Computed values

Calculations on the reaction CCCCC* → CCC* + C2* on Al-terminated θ-CuAl2(001) with rev-vdW-DF2 (remark: the surface itself rearranges) yield a C-C distance in the transition state (breaking bond) of 2.26 Å, a magnitude of the transition state's imaginary frequency (rigid slab) of 272 cm-1, a net Bader charge on the adsorbate in the transition state of -4.71 e and a zero-point correction to the forward barrier of -0.04 eV.